## Sc<sub>5</sub>Sb<sub>2</sub>P (Pnma, orthorhombic)
r2SCAN meta-GGA results
electron occupation of the 3p subshell per phosphorus atom: 4.1
normalized first moment of the occupied P 3p projected density of states about E<sub>F</sub>: -3.65 eV

## Ag2GeF7 (C2/c)
r2SCAN meta-GGA results
electron occupation of the 2p subshell per fluorine atom: 5.6
centroid of the occupied F 2p PDOS (E<sub>VBM</sub> = 0): -3.66 eV

## Rh<sub>4</sub>SiAs<sub>3</sub> (Pm, monoclinic)
r2SCAN meta-GGA results
electron occupation of the 4p subshell per arsenic atom: 3.3
normalized first moment of the occupied As 4p projected density of states about E<sub>F</sub>: -4.89 eV

## Y<sub>3</sub>Zr<sub>3</sub>IrTe<sub>2</sub> (P-62m, hexagonal)
r2SCAN meta-GGA results
electron occupation of the 4d subshell per yttrium atom: 2.3
normalized first moment of the occupied Y 4d projected density of states about E<sub>F</sub>: -1.94 eV
electron occupation of the 4d subshell per zirconium atom: 3.1
normalized first moment of the occupied Zr 4d projected density of states about E<sub>F</sub>: -1.69 eV
electron occupation of the 5d subshell per iridium atom: 7.8
normalized first moment of the occupied Ir 5d projected density of states about E<sub>F</sub>: -3.28 eV

## GeVF<sub>4</sub> (Pmn2<sub>1</sub>, orthorhombic)
r2SCAN+U results
electron occupation of the 4s subshell per germanium atom: 1.8
centroid of the occupied Ge 4s PDOS (E<sub>VBM</sub> = 0): -6.13 eV
electron occupation of the 4p subshell per germanium atom: 0.9
centroid of the occupied Ge 4p PDOS (E<sub>VBM</sub> = 0): -6.31 eV
electron occupation of the 3d subshell per vanadium atom: 3.4
centroid of the occupied V 3d PDOS (E<sub>VBM</sub> = 0): -0.83 eV

## lanthanum copper tin selenide La₃CuSnSe₇ (No. 173)
r2SCAN+rVV10 results
electron occupation of the 5d subshell per lanthanum atom: 1.8
electron occupation of the 4f subshell per lanthanum atom: 0.2
centroid of the occupied La 4f PDOS (E<sub>VBM</sub> = 0): -1.39 eV
electron occupation of the 3d subshell per copper atom: 9.7
centroid of the occupied Cu 3d PDOS (E<sub>VBM</sub> = 0): -1.55 eV
electron occupation of the 5s subshell per tin atom: 1.2

## FeV(PO<sub>4</sub>)<sub>2</sub>F<sub>2</sub> (P-1, triclinic)
r2SCAN+U results
electron occupation of the 2p subshell per oxygen atom: 5.0
centroid of the occupied O 2p PDOS (E<sub>VBM</sub> = 0): -2.96 eV
electron occupation of the 2p subshell per fluorine atom: 5.5
centroid of the occupied F 2p PDOS (E<sub>VBM</sub> = 0): -4.08 eV

## Zr2MnRu5B2 (P4/mbm)
r2SCAN meta-GGA results
electron occupation of the 2p subshell per boron atom: 2.5
normalized first moment of the occupied B 2p projected density of states about E<sub>F</sub>: -4.03 eV

## LaY<sub>2</sub>In (Imm2, orthorhombic)
r2SCAN meta-GGA results
electron occupation of the 5d subshell per lanthanum atom: 2.4
normalized first moment of the occupied La 5d projected density of states about E<sub>F</sub>: -1.17 eV
electron occupation of the 4f subshell per lanthanum atom: 0.1
normalized first moment of the occupied La 4f projected density of states about E<sub>F</sub>: -0.70 eV
electron occupation of the 4d subshell per yttrium atom: 1.9
normalized first moment of the occupied Y 4d projected density of states about E<sub>F</sub>: -1.14 eV

## C22H36N2O8S2 (P-1)
r2SCAN+rVV10 results
electron occupation of the 2p subshell per carbon atom: 2.9
centroid of the occupied C 2p PDOS (E<sub>VBM</sub> = 0): -4.66 eV
electron occupation of the 1s subshell per hydrogen atom: 0.6
centroid of the occupied H 1s PDOS (E<sub>VBM</sub> = 0): -5.32 eV
electron occupation of the 2p subshell per oxygen atom: 4.8
centroid of the occupied O 2p PDOS (E<sub>VBM</sub> = 0): -3.26 eV

## Ta2Ni3Al (P63/mmc)
r2SCAN meta-GGA results
electron occupation of the 5d subshell per tantalum atom: 4.1
normalized first moment of the occupied Ta 5d projected density of states about E<sub>F</sub>: -2.45 eV
electron occupation of the 3d subshell per nickel atom: 8.8
normalized first moment of the occupied Ni 3d projected density of states about E<sub>F</sub>: -2.49 eV
electron occupation of the 3p subshell per aluminum atom: 2.6
normalized first moment of the occupied Al 3p projected density of states about E<sub>F</sub>: -3.71 eV

## CaMg<sub>4</sub>Si<sub>2</sub> (P4<sub>2</sub>/mnm, tetragonal)
r2SCAN meta-GGA results
electron occupation of the 3p subshell per silicon atom: 4.4
normalized first moment of the occupied Si 3p projected density of states about E<sub>F</sub>: -2.47 eV

## Mg<sub>4</sub>MnS<sub>5</sub> (C2/m, monoclinic)
r2SCAN meta-GGA results
electron occupation of the 3d subshell per manganese atom: 5.3
centroid of the occupied Mn 3d PDOS (E<sub>VBM</sub> = 0): -2.52 eV
electron occupation of the 3p subshell per sulfur atom: 5.4
centroid of the occupied S 3p PDOS (E<sub>VBM</sub> = 0): -2.77 eV

## Ba<sub>2</sub>TiPoO<sub>6</sub> (Fm-3m, cubic)
r2SCAN meta-GGA results
electron occupation of the 2p subshell per oxygen atom: 5.1
centroid of the occupied O 2p PDOS (E<sub>VBM</sub> = 0): -2.82 eV

## CaFeNiGe<sub>2</sub> (I-4m2, tetragonal)
r2SCAN meta-GGA results
electron occupation of the 3d subshell per iron atom: 6.7
normalized first moment of the occupied Fe 3d projected density of states about E<sub>F</sub>: -2.81 eV
electron occupation of the 3d subshell per nickel atom: 8.9
normalized first moment of the occupied Ni 3d projected density of states about E<sub>F</sub>: -1.92 eV
electron occupation of the 4s subshell per germanium atom: 1.5
normalized first moment of the occupied Ge 4s projected density of states about E<sub>F</sub>: -9.12 eV

## AgS2Cl (C2/m)
r2SCAN+rVV10 results
electron occupation of the 4d subshell per silver atom: 9.8
centroid of the occupied Ag 4d PDOS (E<sub>VBM</sub> = 0): -3.12 eV
electron occupation of the 3p subshell per sulfur atom: 4.1
electron occupation of the 3p subshell per chlorine atom: 5.6
centroid of the occupied Cl 3p PDOS (E<sub>VBM</sub> = 0): -2.83 eV